First-principles data

crystal & symmetry & case & theory & result \\
\hline
tetragonal AlAg$_{6}$Mg & P4/mmm & - & DFT (LDA) & near-Fermi-level density of states (DOS, window half-width ≈ 0.4 eV) 0.280 states/eV per atom \\
cubic SnIn$_{3}$ & Pm$\bar{3}$m & neutral interstitial carbon atom, 32-atom simulation cell & DFT (r2SCAN) & largest displacement of a host atom 0.276 Å \\